First-principles data

Task: estimate the PBEsol result for Be2Zn4TeSe5 [Cm].
Answer: hole mass (harmonic mean over directions) 0.292 m_e, shear modulus (Hill average) 31.87 GPa, Young's modulus (Hill average) 82.20 GPa, highest zone-centre vibration of the computed cell 497.8 cm⁻¹, energy of mixing from BeZn2Te3 and BeZn2Se3 in the P3m1 structure 29.66 meV/atom and Poisson's ratio (Hill average) 0.290

Task: estimate the revTPSS result for K<sub>2</sub>CdSiTe<sub>4</sub> [I-42m] (remark: doubtful).
Answer: hole mass (harmonic mean over directions) 0.704 m_e

Q: What does PBEsol give for Sr<sub>5</sub>Nb<sub>2</sub>V<sub>2</sub>O<sub>15</sub> [P3m1] (remark: doubtful)?
A: The hole mass (harmonic mean over directions) is 1.487 m_e.

Q: What does r2SCAN give for CsZnTlF<sub>4</sub> [Fmm2]?
A: The hole mass (harmonic mean over directions) is 1.715 m_e.

Q: What does r2SCAN give for PtAs2 [Pa-3]?
A: The hole mass (harmonic mean over directions) is 0.200 m_e.

Task: estimate the PBEsol result for Ga<sub>2</sub>Al<sub>2</sub>Te<sub>3</sub>Se<sub>3</sub> [P1] (remark: doubtful).
Answer: hole mass (harmonic mean over directions) 0.496 m_e

Task: estimate the rVV10 result for a two-dimensional crystal of ZrSn<sub>2</sub>S<sub>6</sub> [P-31m] (1L nanosheet).
Answer: hole mass (harmonic mean over directions) 0.424 m_e

Q: What does HSE06 give for RbVCl<sub>6</sub> [C2/m] (remark: doubtful)?
A: The hole mass (harmonic mean over directions) is 1.607 m_e.

Q: What does r2SCAN give for Al<sub>4</sub>In<sub>2</sub>N<sub>5</sub>As [P1] (remark: doubtful)?
A: The hole mass (harmonic mean over directions) is 0.763 m_e.

Task: estimate the PBEsol result for Zr<sub>2</sub>FePtSb<sub>2</sub> [I-42d].
Answer: hole mass (harmonic mean over directions) 1.155 m_e

Q: What does r2SCAN give for MgZnW<sub>2</sub>O<sub>8</sub> [P2] (remark: doubtful)?
A: The hole mass (harmonic mean over directions) is 2.291 m_e.

Q: What does r2SCAN+D3(BJ)-ATM give for RaBe<sub>2</sub>P<sub>2</sub> [I4/mmm]?
A: The hole mass (harmonic mean over directions) is 0.258 m_e.

Q: What does PBEsol give for Rb<sub>2</sub>ZrCl<sub>4</sub>Br<sub>2</sub> [C2/m] (remark: doubtful)?
A: The hole mass (harmonic mean over directions) is 1.757 m_e.

Task: estimate the PBEsol result for NaAgF<sub>2</sub> [R-3m] (remark: doubtful).
Answer: hole mass (harmonic mean over directions) 1.360 m_e

Task: estimate the PBEsol result for Rb<sub>2</sub>CuAuI<sub>4</sub>Br<sub>2</sub> [Fmmm].
Answer: hole mass (harmonic mean over directions) 0.214 m_e

Task: estimate the HSE06 result for a sheet of PbGeI4 [C2/m] (4 layers) (remark: doubtful).
Answer: hole mass (harmonic mean over directions) 1.523 m_e

Task: estimate the rVV10 result for a two-dimensional crystal of germanium(II) selenide [R-3m] (number of layers: 2).
Answer: hole mass (harmonic mean over directions) 0.311 m_e

Task: estimate the PBEsol result for Ag<sub>6</sub>AsPO<sub>6</sub> [R3].
Answer: hole mass (harmonic mean over directions) 0.918 m_e and energy of mixing from Ag3AsO3 and Ag3PO3 in the R3c structure 6.001 meV/atom

Task: estimate the r2SCAN+SOC result for CaLaAgSe<sub>3</sub> [P2<sub>1</sub>/m] (remark: doubtful).
Answer: hole mass (harmonic mean over directions) 0.920 m_e

Q: What does LDA give for YSc<sub>2</sub>H<sub>3</sub>I<sub>6</sub> [Cm]?
A: The hole mass (harmonic mean over directions) is 1.316 m_e.

Q: What does TASK give for NaCu<sub>3</sub>Hg<sub>2</sub>Ge<sub>2</sub>S<sub>8</sub> [C2] (remark: doubtful)?
A: The hole mass (harmonic mean over directions) is 0.569 m_e.

Task: estimate the MS-PBEl result for La2SeF2Cl2 [R-3m].
Answer: hole mass (harmonic mean over directions) 0.996 m_e

Task: estimate the TASK result for In<sub>3</sub>GaS<sub>6</sub> [P1] (remark: doubtful).
Answer: hole mass (harmonic mean over directions) 1.190 m_e

Task: estimate the HLE17 result for ZrSnS4 [Pmn21].
Answer: hole mass (harmonic mean over directions) 0.867 m_e

Q: What does r2SCAN give for SrAgTaS4 [P21/m]?
A: The hole mass (harmonic mean over directions) is 1.371 m_e.

Task: estimate the r2SCAN result for NaAgCdSe<sub>2</sub> [P3m1] (remark: doubtful: the gap is so narrow that the bands may be inverted).
Answer: hole mass (harmonic mean over directions) 0.265 m_e

Task: estimate the r2SCAN result for AgGaSTe [Cc].
Answer: hole mass (harmonic mean over directions) 0.269 m_e

Task: estimate the PBEsol result for Cd<sub>3</sub>Zn<sub>3</sub>Te<sub>2</sub>S<sub>2</sub>Se<sub>2</sub> [Cm] (remark: doubtful: the gap is so narrow that the bands may be inverted).
Answer: hole mass (harmonic mean over directions) 0.158 m_e

Task: estimate the vdW-DF-C09 result for Sr<sub>2</sub>Ca<sub>2</sub>SO<sub>3</sub> [Imm2].
Answer: hole mass (harmonic mean over directions) 1.104 m_e

Q: What does r2SCAN give for BaSrSnO4 [Cmcm] (remark: doubtful)?
A: The hole mass (harmonic mean over directions) is 1.485 m_e.

Q: What does PBEsol give for Sr<sub>4</sub>SnO<sub>6</sub> [R-3c] (remark: doubtful)?
A: The hole mass (harmonic mean over directions) is 1.192 m_e.

Task: estimate the r2SCAN+D3(BJ) result for AgSeSTaO7 [Ama2].
Answer: hole mass (harmonic mean over directions) 4.084 m_e and energy of mixing from AgSe2TaO7 and AgS2TaO7 in the Cmcm structure 2.609 meV/atom